DFT results

Within PET-MAD-S 1.6 (machine-learned potential), ordered Mg0.8Zn0.2Se (space group No. 160) (remark: without LO-TO splitting) is found to have a highest phonon wavenumber at q = 0 (without LO–TO splitting) of 335 cm⁻¹.